First-principles data

Calculations on the 180° domain wall on (10-10) in wurtzite AlN (the zigzag inversion boundary IDB*, at +1% biaxial strain across the polar axis) with r2SCAN+rVV10 yield a mean bond length of Al (inside a domain) of 1.899 Å, a mean bond length of Al (at the wall) of 1.894 Å and a mean bond length of Al (at the moving wall's transition state) of 1.909 Å.

Calculations on wurtzite Al₀.₆₆₇Sc₀.₃₃₃N, 180° domain wall, (112̄0) wall plane (the armchair inversion boundary, one random arrangement of 240 sites) with r2SCAN+rVV10 yield a mean bond length of Al (inside a domain) of 1.911 Å, a mean bond length of Sc (inside a domain) of 2.076 Å, a mean bond length of Al (at the wall) of 1.907 Å and a mean bond length of Sc (at the wall) of 2.085 Å.

Calculations on wurtzite Al₀.₁₆₇Ga₀.₈₃₃N, 180° domain wall, (213̄0) wall plane (an IDB* with a kink every 2½ cells, whose step moves those kinks, one random arrangement of 216 sites) with r2SCAN+rVV10 yield a mean bond length of Al (inside a domain) of 1.893 Å, a mean bond length of Ga (inside a domain) of 1.943 Å, a mean bond length of Al (at the wall) of 1.886 Å and a mean bond length of Ga (at the wall) of 1.937 Å.

Calculations on the 180° domain wall on (10-10) in wurtzite Al0.833Sc0.083Y0.083N (the zigzag inversion boundary IDB*, one random arrangement of 216 sites) with r2SCAN+rVV10 yield a mean bond length of Al (inside a domain) of 1.906 Å, a mean bond length of Sc (inside a domain) of 2.088 Å, a mean bond length of Y (inside a domain) of 2.188 Å, a mean bond length of Al (at the wall) of 1.900 Å, a mean bond length of Sc (at the wall) of 2.082 Å and a mean bond length of Y (at the wall) of 2.246 Å.